crystal  case  theory  remark  penetration energy of the molecule through the preadsorbed layer vs. gas phase [eV]
Ni(dmap)2 adsorbed on Ni-terminated δ-Ni2Si(100) (axes b < a < c) precovered with 5.1 I per nm²  1.57 nm² cell, dmap: 1-dimethylamino-2-propoxide  optB88-vdW//rev-vdW-DF2  a rough estimate, and no saddle  0.60
SiH₄/Ir(111) with 3.1 acac nm⁻² preadsorbed  1.61 nm² cell, acac: acetylacetonate  optB88-vdW//rev-vdW-DF2  the layer has a lower arrangement that the search missed; the search may have missed a lower arrangement of the layer; a rough estimate, and no saddle  0.23
Ru(C2H5)Cp(CO)2 adsorbed on Ru(0001) precovered with 10.1 O per nm²  cell cross-section 1.59 nm^2  r2SCAN+rVV10//rev-vdW-DF2  a rough estimate, and no saddle; the path's top lies elsewhere  0.13
Al(CH₃)₃* on CH₃-precovered Mo(110), 7.1 CH₃ nm⁻²  cell cross-section 1.12 nm^2  RPBE//rev-vdW-DF2  a rough estimate, and no saddle; the path's top lies elsewhere  2.08